Q: What does HSE (33% exact exchange) defect energies in mass action give for lithium-doped SnS containing 10 mol% SnSe, with a dopant concentration of 10^19.42 cm⁻³, after growth in 10^−1.5 bar of hydrogen at 200 °C and anion share 1 followed by annealing at 200 °C (remark: hydrogen from H2 or its compound with the anion, whichever gives it the lower chemical potential; in holes, at the solubility limit)?
A: The log10 of the doping limit per cm³ is 18.63.

Q: What does a learned potential, harmonic, on a structure that the potential relaxed and DFT didn't give for ordered Rb<sub>0.5</sub>K<sub>0.5</sub>NbN<sub>2</sub> (space group I-4)?
A: The lowest optical phonon at Γ (negative if imaginary) by a learned potential is 77 cm⁻¹, the highest phonon at Γ without the LO shift by a learned potential is 1003 cm⁻¹, the lowest phonon among the waves that double the cell (negative if imaginary) by a learned potential is -23 cm⁻¹, the most imaginary phonon (negative, or 0 if there is none) by a learned potential is -23 cm⁻¹ and the top of the phonon spectrum by a learned potential is 1003 cm⁻¹.

Q: What does r2SCAN+rVV10 give for Y<sub>7</sub>S<sub>8</sub> (space group Fm-3m)?
A: The formation energy is -2.38 eV per atom.

Task: estimate the DFT (r2SCAN) result for Fe<sub>3</sub>GaAlB<sub>3</sub> (space group Cmcm).
Answer: volume 9.8 Å³ per atom

Task: estimate the DFT (r2SCAN) result for cubic antiperovskite La<sub>3</sub>AlN.
Answer: magnetic moment 0.00 μB per atom

Q: What does DFT (r2SCAN) give for the (001) surface of HfV2 (space group I41/amd)?
A: The work function is 3.71 eV.

Task: estimate the hybrid DFT (HSE06) result for ordered Ba<sub>0.5</sub>Sr<sub>0.5</sub>Mg<sub>2</sub>Sb<sub>2</sub> (space group P-3m1).
Answer: formation energy -0.91 eV per atom

Q: What does vdW-DF3-opt2 give for Ge2OS (space group P-1)?
A: The density is 4.18 g/cm³.

Task: estimate the DFT (r2SCAN) result for an interstitial H atom in GdNiIn (space group P-62m).
Answer: binding energy of one added H atom 0.80 eV, volume that one added H atom takes up 1.8 Å³ and change of the cell's net moment with one H atom added -0.29 μB

Q: What does DFT (r2SCAN) give for ThCoP (space group I4<sub>1</sub>md)?
A: The volume is 18.0 Å³ per atom.

Task: estimate the DFT (r2SCAN) result for CdCrO4 (space group Cmcm).
Answer: magnetic moment 0.00 μB per atom

Q: What does DFT (r2SCAN) give for the (1 0 0) surface of NiAsSe (space group P2<sub>1</sub>3) (spin-restricted)?
A: The work function is 4.98 eV.

Q: What does r2SCAN+rVV10 give for Ti<sub>2</sub>CBr<sub>2</sub> (space group R-3m)?
A: The volume is 17.2 Å³ per atom.

Task: estimate the r2SCAN+rVV10 result for CoIrCl<sub>6</sub> (space group C2/c).
Answer: calculated band gap 1.18 eV

Task: estimate the Quantum ESPRESSO (ultrasoft) result for Os/Co<sub>2</sub>/Re<sub>1</sub> (ε = −0.8%).
Answer: work function 5.51 eV and cap's work of separation 6.79 J/m²

Q: What does r2SCAN+rVV10 give for SrPd<sub>3</sub>S<sub>4</sub> (space group Pm-3n)?
A: The formation energy is -0.93 eV per atom.

Q: What does DFT (PBEsol) give for Na<sub>3</sub>Si<sub>5</sub>B<sub>3</sub>O<sub>16</sub> (space group P6<sub>3</sub>)?
A: The calculated band gap is 5.34 eV.

Q: What does DFT (r2SCAN) give for Bi in Si(001) under +1.5% strain exposed to Sb at Δμ_Sb = −0.46 eV?
A: The surface energy is 0.761 J/m², the clearing potential is -1.11 eV, the mean surface stress is 0.00558 N/m, the distance to a phase boundary is 0.63 eV and the segregation energy is -1.95 eV.

Q: What does hybrid DFT (HSE06) give for Cu<sub>2</sub>ZnO<sub>2</sub> (space group I4/mmm)?
A: The calculated band gap is 2.41 eV.

Task: estimate the DFT (r2SCAN) result for PdIn (space group Pm-3m).
Answer: density 10.53 g/cm³, energy above competing phases 6 meV/atom, cohesive energy 3.82 eV/atom and states at Fermi level 0.31 per eV per atom

Task: estimate the DFT code (LDA) result for the TiC/HfO<sub>2</sub>(2.1 nm)/SiO<sub>2</sub>(0.5 nm) MOS structure whose oxygen plane contains 3 N.
Answer: threshold voltage -0.140 V, log10 of the gate leakage -2.14 A/cm², channel charge 15.4 10¹²/cm², effective work function 4.06 eV and work of separation 7.62 J/m²

Q: What does DFT (r2SCAN) give for RaBaPtTe (space group F-43m)?
A: The formation energy is -1.22 eV per atom.

Task: estimate the r2SCAN+rVV10 result for La<sub>3</sub>SbS<sub>3</sub> (space group R3c).
Answer: density 5.82 g/cm³, energy above competing phases 41 meV/atom and cohesive energy 5.74 eV/atom

Q: What does our DFT code (PBEsol) give for WS2: monolayer WS2 with 3 S removed, structure 77fc03?
A: The energy from the start is -0.42 eV.

Q: What does r2SCAN+rVV10 give for CdInBr<sub>3</sub> (space group Pnma)?
A: The volume is 29.4 Å³ per atom.

Q: What does DFT (r2SCAN) give for Li<sub>2</sub>CaSiO<sub>4</sub> (lithium calcium orthosilicate) (space group I-42m)?
A: The formation energy is -2.91 eV per atom.

Q: What does DFT (r2SCAN) give for Ta<sub>5</sub>Ga<sub>3</sub> (space group I4/mcm)?
A: The density is 13.91 g/cm³, the energy above competing phases is 18 meV/atom, the cohesive energy is 6.36 eV/atom and the states at Fermi level is 0.52 per eV per atom.

Q: What does DFT (r2SCAN) give for ScFe6B6 (space group Cmmm)?
A: The magnetic moment is 1.14 μB per atom.

In the lab, GeSe (Pnma) shows a formation enthalpy of -50.3 kJ/mol (298.15 K).
Q: What does r2SCAN+rVV10 give for α-germanium(II) selenide (space group Pnma)?
A: The formation energy is -0.21 eV per atom.

Q: What does DFT (r2SCAN) give for Gd2PtAl4Si2 (space group I4/mmm)?
A: The volume is 19.1 Å³ per atom.

Task: estimate the DFT (r2SCAN) result for the (0001) surface of Hg<sub>2</sub>Zr<sub>5</sub>N<sub>4</sub> (space group R-3m).
Answer: surface energy 0.79 J/m²

Task: estimate the a learned potential, on a structure that the potential relaxed and DFT didn't result for CsScSe2 (space group C2/c).
Answer: volume by a learned potential, on a structure that it relaxed and DFT didn't 36.88 Å³ per atom, formation energy by a learned potential, on a structure that it relaxed and DFT didn't -1.695 eV per atom and energy above rivals by a learned potential, on a structure that it relaxed and DFT didn't 147 meV per atom